First-principles data

formula  case  functional  remark  mean internuclear distance r of the bonds taking part in the stretch [Å]  k∥ (Cartesian, interatomic, along the bond) [eV/Å²]
Si(001)(2×1)-Cl  band of the Ge-Cl stretch of Cl bonded to Ge (one mode per cell) at the reacting site before the step SiCl2(g) + Cl* → SiCl3* (at a surface Ge atom next to Ge), 2.4 nm² cell  r2SCAN+rVV10  -  2.162  12.9
a-SiO2 with 4.1 surface OH sites per nm²  band of the O-H stretch of OH bonded to Si (one mode per cell) at the reacting site after the step O-H* + O-Hf(NEtMe)3* → (O)2Hf(NEtMe)2* + HNEtMe (earlier: Hf(NEtMe)4 binds at O-H and loses NEtMe as HNEtMe), 1.5 nm² cell  r2SCAN+rVV10  one small patch, and a learned potential made the glass; the product may have lower forms  0.965  48.3